Calculated properties

KReF6 in R-3m by DFT (r2SCAN) (remark: doubtful: the average over energy may be far from the value at the Fermi level itself, and can even change the other way) → N(E) within ~0.2 eV of E_F 0.735 states/eV per atom
Zr2HgGa in P4/mmm by DFT (r2SCAN) → computed bandgap 0.00 eV
Ti3Ag3Ir2 in R-3m, no. 166 by SevenNet-l3i5 (machine-learned potential) → heat of formation -0.09 eV atom⁻¹
TlPbIBr2 in Cmc21 by revTPSS (remark: doubtful: it includes the strain energy of another functional's geometry) → heat of formation -0.88 eV atom⁻¹
Fe2Co5Ni5 in C2/m by DFT (PBEsol) → K_0 229 GPa
Pt2Ni3Si4 in P3m1, no. 156 by DFT (PBEsol) → heat of formation -0.41 eV atom⁻¹
Ca2MnSbO6 in C2/m, no. 12 by r2SCAN+rVV10 (remark: not the ground state) → electron effective mass 1.11 mₑ
HfPdCoGa in F-43m, no. 216 by optB88-vdW → computed bandgap 0.00 eV
zinc blende indium nitride, applied [110]–[001] shear of +4.5% by DFT (PBEsol) → energy relative to the unstrained structure 7.774 meV atom⁻¹, shearing stress 3.594 GPa
TiCuPtAl in F-43m, no. 216 by SOGGA11 → N(E) within ~0.2 eV of E_F 0.426 states/eV per atom, ⟨v_F⟩ 2.634 10⁵ m/s
LiZn2AlSe4 in I-4 by SCAN+rVV10 → hole conductivity effective mass (directional harmonic mean) 0.480 mₑ
monoclinic copper germanium sulfide by DFT (PBEsol) → volume per atom 17.9 Å³/atom
ZrSnSe2Te2 in P2/m by rVV10 → volume per atom 30.2 Å³/atom
A15 Ta3Au, ε_biax = -3% in the (111) plane, all other strains zero by DFT (r2SCAN) → average distance from each atom to its closest neighbor 2.629 Å, min. Ta–1NN distance 2.556 Å, maximum first-shell Ta–neighbour separation r_max 3.196 Å
Gd2Si2O7 (gadolinium pyrosilicate) in C2/m, no. 12 by SevenNet-l3i5+D3(BJ) (machine-learned potential) → G_H 50.63 GPa, Hill Young's modulus E_H 134.9 GPa, ν_VRH 0.333, longitudinal sound speed in the polycrystalline material 6.125 km/s, v_t (polycrystal) 3.067 km/s, elastic Debye temperature θ_D 429.8 K
Mg2CdZnO4 in P3m1, +1.2% biaxial strain in the (0001) plane by DFT (r2SCAN) → volume per atom 13.0 Å³/atom
HoFe3Cu2 in P6/mmm, no. 191 by BEEF-vdW → net spin moment 1.76 μ_B/atom
C13H10N4O5 in C2, no. 5, pressure: 1.5 GPa by DFT-LDA (remark: doubtful) → electron effective mass 3.06 mₑ
SrMgAg2In2 in P-3m1, no. 164 by r2SCAN+SOC → N(E) within ~0.2 eV of E_F 0.394 states/eV per atom
Mn3Fe3Pt2Ni2 in P4mm, at 6 GPa by GAM → net spin moment 2.14 μ_B/atom
V5Al2C3 in R-3m by DFT (PBEsol) → volume per atom 11.1 Å³/atom
Zr4HfTaMo2C8 in C2/m, no. 12, ε_biax = +2% in the (001) plane, all other strains zero by DFT (r2SCAN) → average distance from each atom to its closest neighbor 2.290 Å, min. Zr–1NN distance 2.330 Å, maximum first-shell Zr–neighbour separation r_max 2.368 Å
C11H8BrN3O in P-1, no. 2, pressure: 1 GPa by rVV10 (remark: doubtful) → electron effective mass 2.70 mₑ
CoPtPd2Si5 in P3m1, no. 156, ε_[0001] = -1.5%, uniaxial by AM05 → N(E) within ~0.2 eV of E_F 0.393 states/eV per atom